DFT results

Compound  Symmetry  Theory  Result
tetragonal MgLi2SiO4  I-4, tetragonal  DFT-r2SCAN  effective mass of electrons 0.51 m_e
cubic TcBa2LiO6  Fm-3m, cubic  vdW-DF-cx  crystallographic density D_x 6.08 g/cm^3; signed distance to the hull of all other phases (positive above) -134 meV per atom
yavapaiite-type BaZrP2O8  -  DFT-r2SCAN  crystallographic density D_x 3.85 g/cm^3; signed distance to the hull of all other phases (positive above) -13 meV per atom; crystal binding energy relative to isolated atoms 6.18 eV per atom
trigonal MoAlLaO6  P312, trigonal  DFT-r2SCAN  computed bandgap 2.64 eV
tetragonal Re2CaP2  I4/mmm, tetragonal  DFT-r2SCAN  formation energy per atom -0.57 eV per atom
tetragonal LaKF4  P4/mmm, tetragonal  r²SCAN, quasi-harmonic to first order  average linear CTE at room temperature (r2SCAN) 20.8 ×10⁻⁶ K⁻¹; Grüneisen γ (300 K, r²SCAN) 1.54; thermal pressure coefficient αK_T at room temperature calculated with r²SCAN 3.35 MPa/K
YNi2SiP  I4mm  phonons alone in PBEsol, at 300 K  electron λ_mfp(300 K) 11.0 nm
orthorhombic PtNa2H2  Immm, orthorhombic  DFT-r2SCAN  ρ_ph(300 K) along the best-conducting direction (r2SCAN) 4.22 micro-ohm cm; resistivity ratio of the least conductive to the most conductive direction at the r2SCAN level 52.10; phonon-limited resistivity at 77 K from the Ziman formula (r2SCAN) 1.76 micro-ohm cm; phonon-limited temperature coefficient of resistivity α (r2SCAN, 300 K) 0.388 % per K; τ_Drude(300 K) 28.4 fs; intraband plasma energy at the r2SCAN level 4.38 eV
hexagonal W2Se3S  P-6m2, hexagonal  DFT-HSE06  computed bandgap 1.00 eV
cubic Cs2SiI6  Fm-3m, cubic  DFT-HSE06  computed direct band gap 0.81 eV
tetragonal SrI2F  P4/nmm, tetragonal  rev-vdW-DF2  formation energy per atom -2.16 eV per atom
cubic SnRhMgLi  F-43m, cubic  DFT-PBEsol  λ⟨ω²⟩ 130 meV²; Allen–Dynes logarithmic average frequency 14.3 meV; B_c(0 K) 0 mT
PbICl  R-3m  r²SCAN+rVV10  total (electronic + ionic) dielectric constant 18.6
trigonal C2H  P-3m1, trigonal  time-dependent r²SCAN  main peak position of the TDDFT energy-loss function 28.6 eV
tetragonal Th2SrN2F4  I4/mmm, tetragonal  DFT-r2SCAN  high-frequency dielectric constant 3.89; min ω_opt(Γ) 76 cm⁻¹; frequency of the highest optical mode at the Γ point (LO–TO splitting included) 641 cm⁻¹; total hyperbolic bandwidth 420 cm⁻¹
cubic Pt2Ac  Fd-3m, cubic  DFT-r2SCAN  solar absorptance of a flat surface 43 %; Q_LSP (−ε′/ε″) at 633 nm 0.30; R at 633 nm 64 %; visible light transmission (VLT) at 10 nm film thickness 30 %